First-principles data

Task: estimate the HSE06+D3 result for (SCl3)(ICl4) (P21/c).
Answer: E_f -0.29 eV per atom

Experimentally, CrF3 (R-3c) has a formation enthalpy of -2.875 eV/atom (298 K).
Q: What does r2SCAN+U give for the chromium fluoride CrF3 (P21/c, no. 14)?
A: The E_f is -3.04 eV per atom.

Q: What does DFT (r2SCAN) give for the Mn-Pd-Pt compound MnPd4Pt4 (I4/mmm, no. 139)?
A: The E_f is -0.22 eV per atom.

Task: estimate the r2SCAN+rVV10 result for HfGaSbO6 (Pna21, no. 33) (no spin).
Answer: E_f -2.51 eV per atom

Task: estimate the hybrid DFT (HSE06) result for the sodium molybdenum oxide NaMoO2 (C2/m, no. 12).
Answer: E_f -1.74 eV per atom

Q: What does r2SCAN+rVV10 give for chalcopyrite AgInS2 (I-42d)?
A: The E_f is -0.55 eV per atom.

Q: What does DFT (r2SCAN) give for Mo2SiO6 (P21, no. 4)?
A: The E_f is -2.37 eV per atom.

Q: What does r2SCAN+U give for Ti2GeO3 (P4/mmm, no. 123)?
A: The E_f is -2.27 eV per atom.